DFT results

PBEsol run on Ge₄SnSSe₄ (space group R3m), uniaxially strained by +1.5% along [11̄00] finished: energy relative to the unstrained structure = 1.081 meV/atom, tension-positive uniaxial stress = 0.914 GPa